compound & system & theory & remark & result \\
\hline
α-cristobalite SiO2(101) with 4.9 single silanols per nm² & Hf atom (in C4H11HfO3; bonded to 3 O, and to 2 O of the surface) of the adsorbed product of the step O-Hf(OEt)3* + H2O → O-Hf(OH)(OEt)2* + EtOH (earlier: Hf(OEt)4 monomer binds at O-H and loses OEt as EtOH), coverage 0.61 per nm² & PBEsol ΔSCF on r2SCAN+rVV10 geometries & not checked against measurements; the product may have lower forms; less sure for a transition metal in a compound & core-level Hf 4f7/2 binding-energy shift (relative to Hf bonded to 4 O in gaseous Hf(OEt)4) 0.87 eV \\
amorphous InGaZnO₄ cooled from the melt at 270 K/ps & O atom (bonded to 2 In and 1 Ga; to 3 In and 1 Ga without the defect; 3.61 Å from the defect) at interstitial H (charge -1; as a hydroxyl; nearest metals Ga at 2.5 Å, In at 2.7 Å, Zn at 3.0 Å, In at 3.4 Å and In at 3.5 Å) & DFT (r2SCAN) & such values missed their lab check; a learned potential made the glass; it may ionize in a larger cell; metals trap two of the electrons, and in HSE06 such forms are almost never as stable as charge +1; the sign means little, as η is near 1 & ¹⁷O quadrupole coupling C_Q (eQV_zz/h) 4.67 MHz; electric-field-gradient (EFG) asymmetry η 0.95 \\
non-crystalline HfO₂ with 6.7 surface OH groups per square nanometer & reaction O-H* + Ru(EtCp)2 → O-Ru(EtCp)* + EtCpH (Ru(EtCp)2 = bis(ethylcyclopentadienyl)ruthenium) at a full inhibitor layer of acetic acid (bound by AcOH + OH* → C2H3O2* + H2O; 6.7 per nm²), less one molecule per cell,, lateral cell area: 1.19 nm² & optB88-vdW//r2SCAN+rVV10 & not checked against measurements; a surface atom is drawn up, over an unknown barrier; an unconfirmed saddle; one patch of a glass that a learned potential made & TS energy relative to separated reactants 1.49 eV; transition-state energy relative to the adsorbed state 2.35 eV; ΔETS, inhibited minus uninhibited surface, each at its best site 1.08 eV \\
reaction Ru(C6H6)(chd)* → Ru(cyclo[CH2CHCHCHCHCH])(C6H6)* + H* on Ru(0001) precovered with 1.3 chd per nm² & 1.59 nm² cell, chd: 1,3-cyclohexadiene & harmonic transition-state theory on RPBE//rev-vdW-DF2 & the search may have missed a lower arrangement of the layer; any barrier to entering the layer is left out; may be too fast, as any rise to the separated fragments isn't counted & log10(reaction probability per collision from the gas) at 300 °C, site blocking by the layer ignored -16.5 \\
clean Si(111)-2×2 with adatoms & band of the antisymmetric B-H stretch of BH3 bonded to Si (2 modes per cell) at the reacting site after the step B2H6(g) → BH3* + BH3(g) (at an adatom and the nearest rest atom (bare Si and bare Si)), 1.5 nm² cell & DFT (PBEsol) & the product may have lower forms & d_avg of the bonds involved in the stretching mode 1.225 angstrom \\